Simulation summary

crystal, symmetry, system, method, remark, result
Ba₂P₇Br, P2₁/m, p-type conduction, r2SCAN with spin–orbit coupling, -, Seebeck coefficient at 600 K and a carrier concentration of 1e+18 cm⁻³ 645 μV/K; Seebeck coefficient at 600 K and a carrier concentration of 1e+19 cm⁻³ 447 μV/K; Seebeck coefficient at 600 K and a carrier concentration of 1e+20 cm⁻³ 253 μV/K; Seebeck coefficient at 600 K and a carrier concentration of 1e+21 cm⁻³ 78 μV/K
LaAl(BO₃)₂, R3̄, electron transport, r2SCAN with spin–orbit coupling, "The electrons are so heavy that they may hop rather than move in bands, which the calculation assumes", Seebeck coefficient at 600 K and a carrier concentration of 1e+18 cm⁻³ -790 μV/K; Seebeck coefficient at 600 K and a carrier concentration of 1e+19 cm⁻³ -591 μV/K; Seebeck coefficient at 600 K and a carrier concentration of 1e+20 cm⁻³ -393 μV/K; Seebeck coefficient at 600 K and a carrier concentration of 1e+21 cm⁻³ -194 μV/K
OsSbTe, P21/c, electrons, HSE06 with spin–orbit coupling, -, Seebeck coefficient at 600 K and a carrier concentration of 1e+18 cm⁻³ -670 μV/K; Seebeck coefficient at 600 K and a carrier concentration of 1e+19 cm⁻³ -473 μV/K; Seebeck coefficient at 600 K and a carrier concentration of 1e+20 cm⁻³ -284 μV/K; Seebeck coefficient at 600 K and a carrier concentration of 1e+21 cm⁻³ -143 μV/K
double perovskite LiLa₂SbO₆, -, electron transport, HSE06 with spin–orbit coupling, -, Seebeck coefficient at 600 K and a carrier concentration of 1e+18 cm⁻³ -554 μV/K; Seebeck coefficient at 600 K and a carrier concentration of 1e+19 cm⁻³ -357 μV/K; Seebeck coefficient at 600 K and a carrier concentration of 1e+20 cm⁻³ -172 μV/K; Seebeck coefficient at 600 K and a carrier concentration of 1e+21 cm⁻³ -48 μV/K
LaAlWO₆, P312, electron transport, HSE06 with spin–orbit coupling, -, Seebeck coefficient at 600 K and a carrier concentration of 1e+18 cm⁻³ -624 μV/K; Seebeck coefficient at 600 K and a carrier concentration of 1e+19 cm⁻³ -426 μV/K; Seebeck coefficient at 600 K and a carrier concentration of 1e+20 cm⁻³ -235 μV/K; Seebeck coefficient at 600 K and a carrier concentration of 1e+21 cm⁻³ -85 μV/K
BaCa2O3, P-3m1, holes, HSE06 with spin–orbit coupling, -, Seebeck coefficient at 600 K and a carrier concentration of 1e+18 cm⁻³ 764 μV/K; Seebeck coefficient at 600 K and a carrier concentration of 1e+19 cm⁻³ 566 μV/K; Seebeck coefficient at 600 K and a carrier concentration of 1e+20 cm⁻³ 373 μV/K; Seebeck coefficient at 600 K and a carrier concentration of 1e+21 cm⁻³ 206 μV/K
CsAu₃Se₂, P3̄m1, electron transport, HSE06 with spin–orbit coupling, -, Seebeck coefficient at 600 K and a carrier concentration of 1e+18 cm⁻³ -610 μV/K; Seebeck coefficient at 600 K and a carrier concentration of 1e+19 cm⁻³ -413 μV/K; Seebeck coefficient at 600 K and a carrier concentration of 1e+20 cm⁻³ -224 μV/K; Seebeck coefficient at 600 K and a carrier concentration of 1e+21 cm⁻³ -88 μV/K
AlSiTe, R3̄m, p-type conduction, HSE06 with spin–orbit coupling, -, Seebeck coefficient at 600 K and a carrier concentration of 1e+18 cm⁻³ 494 μV/K; Seebeck coefficient at 600 K and a carrier concentration of 1e+19 cm⁻³ 299 μV/K; Seebeck coefficient at 600 K and a carrier concentration of 1e+20 cm⁻³ 126 μV/K
GaAlTe3, Cc, holes, HSE06 with spin–orbit coupling, -, Seebeck coefficient at 600 K and a carrier concentration of 1e+18 cm⁻³ 536 μV/K; Seebeck coefficient at 600 K and a carrier concentration of 1e+19 cm⁻³ 342 μV/K; Seebeck coefficient at 600 K and a carrier concentration of 1e+20 cm⁻³ 175 μV/K; Seebeck coefficient at 600 K and a carrier concentration of 1e+21 cm⁻³ 69 μV/K
stannite CuZn₂GaSe₄, -, electron transport, HSE06 with spin–orbit coupling, -, Seebeck coefficient at 600 K and a carrier concentration of 1e+18 cm⁻³ -324 μV/K; Seebeck coefficient at 600 K and a carrier concentration of 1e+19 cm⁻³ -146 μV/K; Seebeck coefficient at 600 K and a carrier concentration of 1e+20 cm⁻³ -45 μV/K
CaTe2O5, P21/c, holes, r2SCAN with spin–orbit coupling, -, Seebeck coefficient at 600 K and a carrier concentration of 1e+18 cm⁻³ 752 μV/K; Seebeck coefficient at 600 K and a carrier concentration of 1e+19 cm⁻³ 554 μV/K; Seebeck coefficient at 600 K and a carrier concentration of 1e+20 cm⁻³ 356 μV/K; Seebeck coefficient at 600 K and a carrier concentration of 1e+21 cm⁻³ 163 μV/K
NaGe₃P₃, Pmc2₁, p-type conduction, HSE06 with spin–orbit coupling, -, Seebeck coefficient at 600 K and a carrier concentration of 1e+18 cm⁻³ 664 μV/K; Seebeck coefficient at 600 K and a carrier concentration of 1e+19 cm⁻³ 466 μV/K; Seebeck coefficient at 600 K and a carrier concentration of 1e+20 cm⁻³ 270 μV/K; Seebeck coefficient at 600 K and a carrier concentration of 1e+21 cm⁻³ 87 μV/K